{"formula": "15R-SiC", "sg": "R3m", "case": "interstitial Li", "xc": "r2SCAN with HSE06 band edges", "trap level E_t − E_v (0/+) [eV]": 2.81, "trap depth E_c − E_t (0/+) [eV]": 0.05}
{"formula": "tetragonal Zn2YLaAs2O2", "sg": "P4mm", "case": "N(O) defect", "xc": "HSE06 hybrid DFT", "trap level E_t − E_v (-/0) [eV]": 0.01, "trap depth E_c − E_t (-/0) [eV]": 1.56}
{"formula": "monoclinic ordered Hf0.5Zr0.5O2", "sg": "Pc", "case": "Ti(Hf)-Sc(Hf) complex, ordered alloy", "xc": "PBE0", "trap level E_t − E_v (-/0) [eV]": 1.16, "trap level E_t − E_v (2-/-) [eV]": 4.28, "trap level E_t − E_v (3-/2-) [eV]": 5.62}
{"formula": "monoclinic BeNa2B2O5", "sg": "C2/c", "case": "Va(B) defect", "xc": "HSE06 hybrid DFT", "trap level E_t − E_v (+/2+) [eV]": 0.21, "trap depth E_c − E_t (+/2+) [eV]": 6.55, "trap level E_t − E_v (0/+) [eV]": 2.65, "trap depth E_c − E_t (0/+) [eV]": 4.11, "trap level E_t − E_v (-/0) [eV]": 3.04, "trap depth E_c − E_t (-/0) [eV]": 3.72}
{"formula": "orthorhombic MgBa4Si2N6", "sg": "Fddd", "case": "P(Si) defect", "xc": "r2SCAN with HSE06 band edges", "trap level E_t − E_v (0/+) [eV]": 2.53, "trap depth E_c − E_t (0/+) [eV]": 0.02}
{"formula": "15R-zinc sulphide", "case": "F(S) defect, 3a site at (0, 0, 0.58)", "xc": "r2SCAN with HSE06 band edges", "trap level E_t − E_v (-/+) [eV]": 2.53, "trap depth E_c − E_t (-/+) [eV]": 0.89}
{"formula": "monoclinic Sr3B2S6", "sg": "C2/c", "case": "Nd(Sr) defect, 8f lattice site located at 0.16, 0.49, 0.59", "xc": "r2SCAN with HSE06 band edges", "remark": "further charges may be stable; 4f levels left out", "trap level E_t − E_v (0/+) [eV]": 2.47, "trap depth E_c − E_t (0/+) [eV]": 0.83}
{"formula": "orthorhombic Ca3AsN", "case": "N(As) defect", "xc": "HSE06 hybrid DFT", "trap level E_t − E_v (-/0) [eV]": 1.69, "trap depth E_c − E_t (-/0) [eV]": 0.01}
{"formula": "monoclinic lanthanum zirconate", "sg": "C2/m", "case": "Va(O) defect, crystallographic site 2c, frac. coords. [0, 0, 0.5]", "xc": "HSE06 hybrid DFT", "trap level E_t − E_v (+/2+) [eV]": 3.46, "trap depth E_c − E_t (+/2+) [eV]": 2.18, "trap level E_t − E_v (0/+) [eV]": 4.15, "trap depth E_c − E_t (0/+) [eV]": 1.49, "trap level E_t − E_v (-/0) [eV]": 5.28, "trap depth E_c − E_t (-/0) [eV]": 0.36}
{"formula": "hafnon (hafnium orthosilicate)", "case": "Va(Si)-Va(O) complex", "xc": "r2SCAN meta-GGA", "remark": "the host may rearrange around v_O–v_Si(-4); v_O–v_Si(-4) may not be converged; v_O–v_Si can rearrange into a lower defect", "trap level E_t − E_v (4-/3-) [eV]": 6.04}
{"formula": "monoclinic gallium aluminum antimonide GaAl2Sb3", "sg": "Cc", "case": "Va(Al) defect, 4a site at (0.0, 0.42, 1.0)", "xc": "HSE06 hybrid DFT", "remark": "further charges may be stable", "trap level E_t − E_v (-/+) [eV]": 0.21, "trap depth E_c − E_t (-/+) [eV]": 1.37}
{"formula": "orthorhombic indium gallium aluminum antimonide InGaAlSb3", "sg": "Imm2", "case": "Mg(Ga) defect", "xc": "r2SCAN+rVV10 with HSE06 band edges", "trap level E_t − E_v (-/0) [eV]": 0.02, "trap depth E_c − E_t (-/0) [eV]": 0.93}
{"formula": "2H-tungsten diselenide", "case": "O(Se)-N(Se) complex", "xc": "HSE06 hybrid DFT", "remark": "N_Se–O_Se(+1) has its parts in two layers; at or just beyond a band edge in HSE06", "trap level E_t − E_v (0/+) [eV]": -0.03, "trap depth E_c − E_t (0/+) [eV]": 1.47}
{"formula": "zinc(II) oxide", "case": "S(O)-Cu(Zn) complex", "xc": "r2SCAN meta-GGA", "remark": "Cu_Zn–S_O can rearrange into a lower defect; at or just beyond a band edge in HSE06", "trap level E_t − E_v (-/0) [eV]": 1.60}
{"formula": "monoclinic barium calcium aluminum phosphide Ba2CaAl2P4", "sg": "C2/m", "case": "Va(Ca) defect", "xc": "HSE06 hybrid DFT", "remark": "further charges may be stable", "trap level E_t − E_v (0/2+) [eV]": 0.49, "trap depth E_c − E_t (0/2+) [eV]": 0.53, "trap level E_t − E_v (2-/0) [eV]": 0.70, "trap depth E_c − E_t (2-/0) [eV]": 0.31}
{"formula": "tetragonal copper(I) tetrabromoaluminate", "sg": "P-42c", "case": "Se(Br) defect", "xc": "DD-RSH-CAM", "remark": "further charges may be stable", "trap level E_t − E_v (-/0) [eV]": 3.42, "trap depth E_c − E_t (-/0) [eV]": 2.70}